DFT results

## HgInTeI [No. 156], -0.8% biaxial strain in the (0001) plane
rVV10 results
mean electron mass: 0.12 electron masses

## Lu2NBi [No. 129]
PET-OMat-S (machine-learned potential) results
volume: 22.1 Å³ per atom